First-principles data

[LDA] rhombohedral RaMoF6 (R-3m, #166): largest spin moment on one atom = 1.661 μB
[r2SCAN] trirutile-type NiSb2O6, (100) facet, 7.0 Å thick film: largest spin moment on one atom = 1.683 μB
[LDA] tetragonal NiAu3 (I4/mmm, #139), Pd_Au defect (site 3 of 3), 8.33% Pd doping: largest spin moment on one atom = 0.032 μB
[HISS] orthorhombic La3IrO7 (Cmcm, #63): largest spin moment on one atom = 1.124 μB
[r2SCAN+D3(BJ)-ATM] monoclinic MoGaO3 (C2/c, #15), (001) facet, 7.8 Å thick film (remark: not the ground state; doubtful): largest spin moment on one atom = 1.892 μB
[r2SCAN] baddeleyite TiO2, As_Ti defect, 12.5% As doping: largest spin moment on one atom = 0.213 μB
[PBEsol+U] triclinic Li2MnF5 (P-1, #2): largest spin moment on one atom = 3.768 μB
[HSE06] cubic Ni3AuC (Pm-3m, #221): largest spin moment on one atom = 0.379 μB
[r2SCAN+rVV10] tusionite (MnB2SnO6): largest spin moment on one atom = 4.446 μB
[PBEsol] trigonal BaFeTeO6 (P312, #149): largest spin moment on one atom = 1.629 μB
[r2SCAN+rVV10] orthorhombic SrNi2ZnF8 (Cmmm, #65): largest spin moment on one atom = 1.758 μB
[LDA] Cs2InCrI6 (Fm-3m) (remark: not the ground state): largest spin moment on one atom = 3.364 μB